Calculated properties

RPBE ΔSCF on r²SCAN+rVV10 geometries predicts that a surface W atom (bonded to 10 W, and to I of the adsorbate; level with the adsorbate-free surface's top heavy atom; one of 4 alike) beside reacted SiH2I2 (split into SiH2 (on W) and 2 × I (on W)) on adsorbate-free W (110) facet (at a coverage of 0.88/nm²) (remark: its lab check passed, but had no case like this; other products may be lower) has a W 4f7/2 BE (vs. E_F, one-point calibration to experiment) of 31.19 eV and a W 4f7/2 relative binding energy (substrate line set to zero) of -0.20 eV.